First-principles data

We ran HSE06 on AgH₄KTl₂ [Imm2] and found that its hole mass (harmonic mean over directions) is 0.460 m_e and its median energy of the optical transitions is 4.434 eV.
We ran LDA on AlAs₃Ga₂ [C2] and found that its hole mass (harmonic mean over directions) is 0.134 m_e, its shear modulus (Hill average) is 44.12 GPa, its Young's modulus (Hill average) is 110.6 GPa, its Poisson's ratio (Hill average) is 0.254 and its Vickers hardness (empirical estimate) is 6.663 GPa.
We ran revTPSS on C₆FeN₆Sn₂ [P-3] and found that its hole mass (harmonic mean over directions) is 2.862 m_e.
When Ca₂O₄Zr [Pbam] is calculated with PBEsol (remark: doubtful), the hole mass (harmonic mean over directions) is 1.630 m_e.
When As₄Pd₄Zr₃ [I-42m] is calculated with PBEsol, the hole mass (harmonic mean over directions) is 0.361 m_e.
When CaCl₄Mn [P2/m] is calculated with HSE06 (remark: doubtful), the hole mass (harmonic mean over directions) is 1.601 m_e.
When ordered Y₂Si₀.₇₅Ge₁.₂₅O₇ [P1] is calculated with LDA (remark: doubtful), the hole mass (harmonic mean over directions) is 4.943 m_e.
We ran HSE06 on ordered InP₀.₅Sb₀.₅ [I-42d] and found that its hole mass (harmonic mean over directions) is 0.115 m_e.
When MgSiTe₄Tl₂ [I-42m] is calculated with LDA, the hole mass (harmonic mean over directions) is 0.508 m_e.
When ordered BaSe₀.₇₅Te₀.₂₅ [I4/mmm] is calculated with PBEsol, the hole mass (harmonic mean over directions) is 0.404 m_e, the shear modulus (Hill average) is 21.53 GPa, the Young's modulus (Hill average) is 54.23 GPa, the elastic constant C11 is 88.81 GPa, the elastic constant C12 is 11.43 GPa and the elastic constant C13 is 11.81 GPa.
We ran r²SCAN on AtI₇Pb₄ [Cm] and found that its hole mass (harmonic mean over directions) is 0.884 m_e.
When AcZn2VN4 [I-42m] is calculated with PBEsol, the hole mass (harmonic mean over directions) is 0.667 m_e, the shear modulus (Hill average) is 51.52 GPa, the Young's modulus (Hill average) is 138.2 GPa, the elastic constant C11 is 249.3 GPa and the elastic constant C12 is 136.3 GPa.
We ran PBEsol on S₂SeTe₃Zn₆ [Cm] and found that its hole mass (harmonic mean over directions) is 0.215 m_e.
We ran LDA on a 2D sheet of ordered Sb₂S₁.₅Se₁.₅ [Pmc2₁] (layer count 1) and found that its hole mass (harmonic mean over directions) is 0.293 m_e.
When GeNiTi half-Heusler is calculated with r2SCAN+rVV10, the hole mass (harmonic mean over directions) is 0.798 m_e.
We ran PBEsol on Al₄As₄CdS [Cm] and found that its hole mass (harmonic mean over directions) is 0.276 m_e and its median energy of the optical transitions is 4.372 eV.